Calculated properties

| compound | case | method | remark | result |
|---|---|---|---|---|
| decomposition of adsorbed CCF<sub>2</sub> to adsorbed CF<sub>2</sub> and adsorbed atomic carbon on the Rh(100) surface | - | harmonic transition-state theory on optB88-vdW//rev-vdW-DF2 | the same calculation in rev-vdW-DF2 missed its lab check on barriers | log10 of the forward rate constant in s⁻¹ (200 °C) 3.2; log10 of the forward rate constant in s⁻¹ (300 °C) 5.0; log10 of the forward rate constant in s⁻¹ (400 °C) 6.2; log10 of the backward rate constant in s⁻¹ (300 °C, per site at unit coverages) -0.6 |
| thermal ALD of TiSi2 on Si/Ti-terminated C54-TiSi2(131) (axes a < b < c) from Ti(N(CH3)2)2Cl2, then SiCl4, then H2 | doses: 10 Pa for 2 s then 100 Pa for 10 s then 100 Pa for 10 s, with 5 s purges | a mean-field microkinetic model on r2SCAN+rVV10//rev-vdW-DF2 (worse than guessing on published processes) | this model missed its lab check; growth from the precursor alone may be false; the model has no sink for the precursor's carbon, so any that stays limits growth; saturation is unsure, as dense layers rebuild the surface; no growth of TiSi2, with solid TiN favoured; that may be false, as this functional puts deposition too far uphill | net Si growth per cycle (100 °C) 0.00 atoms/nm²; net Ti growth per cycle (100 °C) 0.00 atoms/nm²; net Si growth per cycle (200 °C) 0.00 atoms/nm²; net Ti growth per cycle (200 °C) 0.00 atoms/nm²; net Si growth per cycle (400 °C) 0.26 atoms/nm²; net Ti growth per cycle (400 °C) 0.14 atoms/nm² |
| Pca2_1 HfO<sub>2</sub> (011) slab in vacuum (8 cation layers) | P ∥ c, 1×2 cell, 1 O²⁻ moved (P− face → P+ face) per 74 Å² | LDA on r2SCAN+rVV10 geometries | not checked against measurements; the bare film is only metastable | energy change from the bare film (per pair of charges put on the faces, negative if favorable) -1.294 eV |
| surface Al(CH<sub>3</sub>)<sub>3</sub> splitting into Al(CH<sub>3</sub>)<sub>2</sub> and CH<sub>3</sub>, all adsorbed, on Al/Ni-terminated NiAl(110) precovered with 3.7 C5H5 (Cp) per nm² | surface cell area 1.64 nm² | RPBE//rev-vdW-DF2 | an adsorbed state may be short-lived; the barrier may be too high, as the path starts above the reactants' lowest state; the saddle has no imaginary mode on a rigid slab; the saddle is mainly another motion than the bond's breaking | reverse activation barrier from the separately adsorbed products 0.85 eV |